According to r2SCAN, nickel monoaluminide (Pm-3m) (under equibiaxial tensile strain in the (110) plane, relaxed along the normal) has a length of the most stretched Ni–Al bond at 0% biaxial strain of 2.477 angstrom, a length of the most stretched Ni–Al bond at 0.8% biaxial strain of 2.497 angstrom, a length of the most stretched Ni–Al bond at 2% biaxial strain of 2.527 angstrom, a length of the most stretched Ni–Al bond at 4% biaxial strain of 2.576 angstrom, a length of the most stretched Ni–Al bond at 6% biaxial strain of 2.626 angstrom and a length of the most stretched Ni–Al bond at 8% biaxial strain of 2.675 angstrom.